Computed values

| Crystal | Symmetry | Theory | Remark | Result |
|---|---|---|---|---|
| Mg2Hg2ZnS5 | Cm | PBEsol | - | elastic Debye temperature 233.4 K |
| YGaSe3 | P3m1 | MACE-MPA-0+D3(BJ) (machine-learned potential) | - | bulk modulus 30 GPa |
| Ti3VCN3 | Pmm2 | LAK | doubtful: it includes the strain energy of another functional's geometry | formation energy -1.48 eV/atom |
| HfW2Si2C5 | R3m | PBEsol | - | formation energy 0.25 eV/atom |